Calculated properties

adsorbate-free Ru(0001), surface Ru atom (bonded to 9 Ru, and to C of the adsorbate; 0.1 Å above the adsorbate-free surface's top heavy atom) beside reacted CoCp(CO)2 (split into C6H5CoO (on Ru) and CO (on Ru)), surface coverage 0.99 nm⁻²; r2SCAN on r2SCAN+rVV10 geometries (remark: other products may be lower); Bader charge of Ru (ground state) 0.06 e; Bader charge of Ru (with the core hole, counting its charge) -0.24 e